Computed values

Formula	System	Functional	Result
fluorinated bixbyite Y2O3(111), with 3.1 bridging F per nm²	recoil ejection of O from the surface, kick along the outward normal to the O atom, which has 3 O-Y bonds to the surface and lies 0.55 Å below the highest atom, 1.94 nm² cell at 0 K, one trajectory after a recoil of 10.79 eV	r²SCAN molecular dynamics	kinetic energy of the O along the normal (at 4.78 fs) 9.98 eV; kinetic energy of the O along the normal (at 9.93 fs) 7.83 eV; kinetic energy of the O along the normal (at 14.83 fs) 5.73 eV; kinetic energy of the O along the normal (at 21.88 fs) 3.87 eV; kinetic energy of the O along the normal (at 30.25 fs) 2.85 eV; kinetic energy of the O along the normal (at 38.07 fs) 2.34 eV
(001)-oriented fluorinated monoclinic HfO$_{2}$ with 7.6 bridging F per nm²	recoil ejection of O from the surface, 50° off-normal (outward) kick at a random open azimuth to the O with 2 O-Hf bonds to the surface, height 0.21 Å below the highest atom, 16.74 eV, one trajectory, 1.06 nm² cell, 0 K	r²SCAN molecular dynamics	kinetic energy of the O along the normal (at 5.84 fs) 6.14 eV; kinetic energy of the O along the normal (at 12.24 fs) 4.12 eV; kinetic energy of the O along the normal (at 20.28 fs) 2.27 eV; kinetic energy of the O along the normal (at 32.16 fs) 1.09 eV; kinetic energy of the O along the normal (at 47.57 fs) 0.76 eV; kinetic energy of the O along the normal (at 63.66 fs) 0.70 eV